Cd4CuAuLi2 (R3m), with the lattice vectors of Li2AuAgCd4 by GGA-PBE → average nearest-neighbor distance 2.799 Å, average of the 14 shortest interatomic distances from the Cu site 3.088 Å
Sn5CdMg2O8 (Pm) by r2SCAN+D3(BJ) → lattice parameter a 7.972 Å, unit-cell parameter b 3.605 Å, unit-cell edge length c 9.720 Å, volumetric mass density 5.406 g/cm3, average nearest-neighbor distance 2.091 Å, interaxial angle β in the conventional cell 104.0 deg